{"formula": "cubic PrO2", "case": "12 GPa", "observed": "PrO2 (Fm-3m) at ambient pressure: ordered moment = 0.6 μB (for Pr, low temperature, approximate value)", "xc": "r²SCAN", "DOS within ~0.2 eV of EF [states/eV per atom]": 1.510, "mean carrier speed at the Fermi energy [10⁵ m/s]": 0.915, "electron spin polarization in an energy window around EF [%]": 100, "largest single-site spin moment (m_max) [μB]": 1.194}
{"formula": "A15 Nb3Ga", "case": "-1.5% [001] uniaxial strain", "xc": "GGA-PBE", "DOS within ~0.2 eV of EF [states/eV per atom]": 1.501, "strain energy [meV/atom]": 1.842, "uniaxial stress σ (positive in tension) [GPa]": -2.564}
{"formula": "RuCuAl2", "sg": "Cmme", "case": "-2.4% [100] uniaxial strain", "xc": "r²SCAN", "DOS within ~0.2 eV of EF [states/eV per atom]": 0.416, "strain energy [meV/atom]": 8.314, "uniaxial stress σ (positive in tension) [GPa]": -8.767}
{"formula": "Pb3CGe2", "sg": "P3m1", "xc": "PW91", "DOS within ~0.2 eV of EF [states/eV per atom]": 0.280}
{"formula": "TaTi2W4Al", "sg": "P4/mmm", "xc": "r²SCAN", "DOS within ~0.2 eV of EF [states/eV per atom]": 1.101}
{"formula": "Ta2WMo2", "sg": "I4mm", "case": "(001)-plane biaxial strain: +1.5%", "xc": "WC", "DOS within ~0.2 eV of EF [states/eV per atom]": 0.518}
{"formula": "Mg2AuAg", "sg": "Fm-3m", "case": "(111)-plane biaxial strain: -1.5%", "xc": "r²SCAN+rVV10", "DOS within ~0.2 eV of EF [states/eV per atom]": 0.244, "mean carrier speed at the Fermi energy [10⁵ m/s]": 13.48}
{"formula": "BaPd2CSe", "sg": "P4mm", "case": "(100)-plane biaxial strain: -1%", "xc": "SCAN", "DOS within ~0.2 eV of EF [states/eV per atom]": 0.328}
{"formula": "CaZrPd4Bi2", "sg": "R-3m", "case": "+0.5% biaxial strain in the (0001) plane", "xc": "GGA-PBE", "DOS within ~0.2 eV of EF [states/eV per atom]": 0.261}
{"formula": "CoNiSi", "sg": "F-43m", "case": "on the lattice of PtNiSi", "xc": "rSCAN", "DOS within ~0.2 eV of EF [states/eV per atom]": 1.098, "mean carrier speed at the Fermi energy [10⁵ m/s]": 2.925, "electron spin polarization in an energy window around EF [%]": -60.92, "largest single-site spin moment (m_max) [μB]": 1.909}
{"formula": "NbMo", "sg": "Cmmm", "case": "(100)-plane biaxial strain: +3%", "xc": "GGA-PBEsol", "DOS within ~0.2 eV of EF [states/eV per atom]": 0.693, "mean carrier speed at the Fermi energy [10⁵ m/s]": 6.935, "strain energy [meV/atom]": 35.56, "mean biaxial stress (tension positive) [GPa]": 11.61}
{"formula": "Ni3AgAl4", "sg": "Cmmm", "xc": "PW91", "DOS within ~0.2 eV of EF [states/eV per atom]": 0.326}